First-principles data

## low-density a-InGaZnO₄ model with ρ = 4.75 g·cm⁻³, In atom (neighbours O at 2.15, 2.17, 2.20, 2.21, 2.35 and 2.55 Å; H at 2.33 Å; nearest metal Ga at 3.07 Å; 2.15 Å from the defect) at an O vacancy holding one H (charge 0; as H on metal; the missing O was bonded to 1 In and 3 Zn; nearest metals Zn at 1.8 Å, Zn at 1.9 Å, In at 2.1 Å, Zn at 2.3 Å and Zn at 3.4 Å)
r²SCAN results
remark: not checked against measurements; a learned potential made the glass; this method's Ga and In couplings were 30 to 70% too small in two measured radicals; the isotropic part lacks core polarization; this form is never the stable one in HSE06
isotropic ¹¹⁵In hyperfine coupling: 91.7 MHz
principal ¹¹⁵In hyperfine value (smallest in size): 89.9 MHz
principal ¹¹⁵In hyperfine value (middle in size): 90.6 MHz
principal ¹¹⁵In hyperfine value (largest in size): 94.5 MHz

## β-gallium oxide (space group No. 12), Ca–Cl defect pair (Ca_Ga–Cl_O), most stable configuration of each charge state
DD-r²SCAN results
remark: the supercell may bias an open shell's anisotropy; not checked against measurements
slope of the formation energy with tensile biaxial strain in the (001) plane (charge +2, Fermi level at the valence band top): -344 meV/%
slope of the formation energy with tensile strain under uniaxial stress along [100] (charge +2, Fermi level at the valence band top): -72 meV/%

## bare NiSi(010), in the setting Pnma, whose b is the shortest axis, N atom (bonded to 2 C and Hf; one of 2 alike) of intact adsorbed Hf(NMe2)4, coverage 0.44 per nm²
r²SCAN on r²SCAN+rVV10 geometries results
remark: the thin slab distorts; the surface is metastable, as it has a lower form; partly dissociated, with a bond stretched by over 18%
Bader charge of N (ground state): -1.28 e
Bader charge of N (with the core hole, counting its charge): -1.19 e
adsorbate's gain of Bader electrons with the core hole (which overstates the charge transfer): 0.50
range of the initial-state N 1s shifts over the like atoms (highest less lowest): 0.07 eV

## oxygen vacancy near the a-Y₂O₃/a-SiO₂ interface, at a depth of 5.3 Å in amorphous Y₂O₃ from interface 1, 3-fold coordinated by Y
r²SCAN results
remark: one site in one model; a lower structure may be missing; the same calculation in HSE06 missed its lab check
effective correlation energy U (charge +1): 0.61 eV

## amorphous In-Ga-Zn oxide (In:Ga:Zn = 2:3:1), O atom (bonded to 1 In and 2 Ga; 3.38 Å from the defect) at an O vacancy holding one H (charge -1; as H on metal; the missing O was bonded to 2 In and 2 Ga; nearest metals In at 1.6 Å, In at 2.1 Å, Ga at 2.2 Å, Ga at 2.3 Å and Zn at 3.4 Å)
HSE06 on r²SCAN geometries results
remark: such values missed their lab check; a learned potential made the glass; metals trap two of the electrons, and in HSE06 such forms are almost never as stable as charge +1; the sign means little, as η is near 1
quadrupole coupling C_Q of ¹⁷O: -5.08 MHz

## GaN(0001):F (3 F per 4 top Ga), etch step *GaF + *N + HF(g) + H2O(g) → *GaF-F + *N-H + H2O(g), where F is shared with Ga (HF splitting its H-F bond over GaF and N, with H2O as the proton's relay), initial d(N–Ga) = 1.95, 1.97, 1.98, 1.99 Å at one N site, 1.05 nm² supercell
r²SCAN+rVV10 results
remark: other bonds change too; the polar slab has an unscreened field; the saddle covers only a later part of the step
zero-point correction to the activation barrier (from the adsorbed state): -0.10 eV
zero-point correction to the transition-state energy (relative to the separated reactants): 0.12 eV

## hydroxylated α-cristobalite SiO₂(101) with 4.9 single silanols per nm², reaction O-VO(OiPr)2* + H → O-VO(OiPr)(OCMe2)* + H2 (hydrogen abstraction by a radical; following O-H* + VO(OiPr)3 → O-VO(OiPr)2* + iPrOH; the grafted V is bonded to one O of the surface), surface cell area 1.63 nm²
RPBE//r²SCAN+rVV10 results
remark: not checked against measurements
adsorption energy before reaction (negative if bound): 0.08 eV
reaction energy (from the separated reactants to the separated products): -1.03 eV
reaction energy (from the separated reactants to the separated products, at the best site found): -0.96 eV
reaction energy (from the separated reactants to the adsorbed products, before desorption): -1.02 eV
desorption energy of the gaseous product: -0.01 eV

## 4H-silicon carbide, Al–Sc defect pair (Al_Si–Sc_Si), 4H polytype, charge -1, spin 1/2, on the hexagonal site of Si and the quasi-cubic site of Si, about Cs symmetry, nucleus: Sc with 4 C at 2.09 to 2.17 Å, part of the defect, 2.14 Å from the atom with the most spin
r²SCAN on HSE06 geometries results
remark: not checked against measurements; the sign means little, as η is near 1
quadrupole coupling eQVzz/h of ⁴⁵Sc: 12.7 MHz

## HZO (space group No. 7), Al–N defect pair (Al_Zr–N_O), polar orthorhombic phase, Hf and Zr in alternate (001) planes, charge +3, spin 1/2, on the O site with 1 Hf and 2 Zr at a mean 2.11 Å, about C1 symmetry, nucleus: Zr with 7 O at 2.09 to 2.30 Å, 3.01 Å from the atom with the most spin
HSE06 results
remark: the isotropic part lacks core polarization
axial ⁹¹Zr hyperfine coupling b (A∥ = a + 2b): -1.05 MHz

## bilayer of α-In2Se3-type Al2Te3 (fourfold side up) on α-In2Se3-type Al2Te3 (fourfold side down) in AbBcA AcBbA stacking, site letters run upward through the stack, cations lowercase and anions uppercase
r²SCAN+rVV10 results
remark: not checked against measurements
energy relative to AbBcA BaCcB stacking: 86.94 meV per unit cell
interlayer spacing between the facing atomic planes: 4.308 Å

## non-crystalline In–Ga–Zn oxide with [In]:[Ga]:[Zn] = 3:1:2, Zn atom (with a share of the trapped electrons; neighbours O at 2.05, 2.11, 2.11 and 2.33 Å; nearest metal Ga at 2.41 Å; 5.27 Å from the defect) at interstitial H (charge -1; as a hydroxyl; nearest metals Ga at 2.3 Å, In at 2.6 Å, In at 2.8 Å, In at 2.8 Å and Ga at 3.0 Å)
HSE06 on r²SCAN geometries results
remark: such values missed their lab check; a learned potential made the glass; it may ionize in a larger cell; metals trap two of the electrons, and in HSE06 such forms are almost never as stable as charge +1
quadrupole coupling C_Q of ⁶⁷Zn: -12.3 MHz
field-gradient asymmetry η: 0.41

## GaP (space group F-43m), in shear on (111) along [11-2], other stresses relaxed
r²SCAN results
lowest phonon frequency (over a small supercell's wavevectors without the translations, negative if imaginary, at 31.5% shear strain): 2.28 THz

## t-ZrO₂ (space group P42/nmc) co-doped with 12.5% Y and 6.25% Si on cation sites plus 3.12% compensating V_O per O site, cell and ions relaxed to zero stress, single Zr₂₆Y₄Si₂O₆₂ SQS cell
r²SCAN+rVV10 results
remark: not checked against measurements; the tetragonal cell is distorted, and is tetragonal only on average
mean optical permittivity: 4.79

## non-crystalline In–Ga–Zn oxide with [In]:[Ga]:[Zn] = 3:2:1, O atom (bonded to 2 In and 2 Ga; 3.52 Å from the defect) at interstitial H (charge -1; as a hydroxyl; nearest metals Ga at 2.6 Å, In at 2.7 Å, In at 2.8 Å, In at 3.0 Å and In at 3.4 Å)
r²SCAN results
remark: not checked against measurements; a learned potential made the glass; it may ionize in a larger cell; metals trap two of the electrons, and in HSE06 such forms are almost never as stable as charge +1; without the cell's charged background, about 0.2 eV higher per unit of positive charge; with the core hole its sign may differ
initial-state O 1s binding-energy shift (relative to its element's mean in the defect-free film): -0.13 eV
initial-state O 1s binding-energy shift (relative to the same atom without the defect): 0.02 eV

## amorphous In-Ga-Zn oxide (In:Ga:Zn = 5:1:6), In atom (neighbours O at 2.15, 2.18, 2.20, 2.23 and 2.27 Å; H at 1.96 Å; nearest metal Zn at 3.01 Å; 1.96 Å from the defect) at an O vacancy holding one H (charge +1; as H on metal; the missing O was bonded to 3 In; nearest metals In at 2.1 Å, In at 2.3 Å, In at 2.5 Å, Zn at 3.4 Å and In at 3.5 Å)
HSE06 ΔSCF on r²SCAN geometries results
remark: not checked against measurements; a learned potential made the glass; without the cell's charged background, about 0.2 eV higher per unit of positive charge
core-level In 3d binding-energy shift (relative to its element's mean in the defect-free film): 0.25 eV

## gas-phase proton-transfer reaction SiH₂INH₂ + NH₃ → SiH₂(NH₂)₂ + HI
transition-state theory with Eckart tunneling on ωB97M-V//ωB97X-D3(BJ) results
remark: this method missed its lab check on rates; a lower saddle may exist
log10 of the reaction probability per collision (100 °C, high-pressure limit): -10.0
log10 of the reaction probability per collision (200 °C, high-pressure limit): -8.9
log10 of the reaction probability per collision (300 °C, high-pressure limit): -8.1
log10 of the reaction probability per collision (400 °C, high-pressure limit): -7.6